Crystal	Space group	Case	Theory	Result
Si	Fd-3m	S on Si's site at the perfect screw dislocation, Burgers vector 1/2⟨110⟩, line along ⟨110⟩, core structure: glide set, reconstructed with a double period, one defect per 15.4 Å of line	r2SCAN	nearest-neighbour distance of S in the bulk, charge state +1 2.44 Å; q_Löwdin(S), bulk, defect charge +1 -0.08 e; m<sub>Hirshfeld</sub>(S) in the bulk, q = +1 0.06 Bohr magnetons
AlN	#186	S on N's site at the perfect basal screw dislocation, Burgers vector 1/3⟨11-20⟩, line along ⟨11-20⟩, core structure: shuffle set, in the middle of a six-membered ring, one defect per 12.4 Å of line	r2SCAN	nearest-neighbour distance of S in the bulk, charge state +1 2.21 Å; q_Löwdin(S), bulk, defect charge +1 -0.24 e